HSE06 run on HgCd₄S₄Se(010) [#44], t_film = 6.3 Å finished: calculated band gap = 2.12 eV
HSE06 run on RuCaP [#129] finished: calculated band gap = 0.00 eV
r2SCAN run on GaNi₄Y₂Ge₃ [#115] finished: calculated band gap = 0.00 eV
r2SCAN run on NbTa₃As₂P₂ [#8] finished: calculated band gap = 0.00 eV
HSE06 run on Mo₂Sb₃(100) [#12], t_film = 11.8 Å finished: calculated band gap = 0.00 eV
HSE06 run on Zn₃RhCa₂, film with its surfaces parallel to the (101̄0) planes, thickness: approx. 9 Å, indexing: ordered cell finished: calculated band gap = 0.00 eV
HISS run on Zn₂Rh₂Y(100) [#127], t_film = 10.8 Å finished: calculated band gap = 0.00 eV
r2SCAN run on Ti₂CO(110) [#141], t_film = 4.5 Å finished: calculated band gap = 0.00 eV
MS-PBEl run on Sc2C [P-3m1], (10-10) surface, 11.4 Å film finished: calculated band gap = 0.00 eV
HSE06 run on Zn₂CaRb₂S₄ [#12] finished: calculated band gap = 3.45 eV
HSE06 run on ScYCSe [#160] finished: calculated band gap = 0.73 eV
LDA run on Sn₃AsTe₂(110) [#139], t_film = 6.1 Å finished: calculated band gap = 0.00 eV